Computed values

| crystal | symmetry | functional | K0 [GPa] |
|---|---|---|---|
| BaCaAu₂Zn₂ | #164 | PBEsol | 52 |
| Mn₃FeAg₂Al₆ | #107 | PBEsol | 132 |
| Ti3RuCu4 | P4/mmm | PBEsol | 177 |
| SrGeN₂ | #122 | r2SCAN | 121 |